First-principles data

When a Ge vacancy near the interface of GeO2 on Ge(001) (7.9 Å into the Ge from interface 1, at a site bonded to 4 Ge) is calculated with HISS (remark: one site in one model; one charge is only metastable; a nearby site is lower; a lower state of another sort isn't counted; not converged with the cell's size; the same calculation in HSE06 missed its lab check), the energy of the -3/-4 charge transition level above the valence-band maximum of germanium is 1.19 eV.